Calculated properties

Formula; Space group; System; Theory; Result
AgLuCaS₃; #12; gap: HSE06, wavelength: 589, thickness: 500; an independent-particle absorption spectrum (PBEsol, shifted to HSE06's gap); "calculated height of the onset of absorption above the band gap 0.81 eV; refractive index at 589 nm 2.87; birefringence at 589 nm 0.108"
cesium hexafluorohafnate; #164; gap: HSE06, wavelength: 589, thickness: 500; an independent-particle absorption spectrum (r²SCAN, shifted to HSE06's gap); "calculated height of the onset of absorption above the band gap 0.17 eV; spread of the onset of absorption between polarisations 0.09 eV"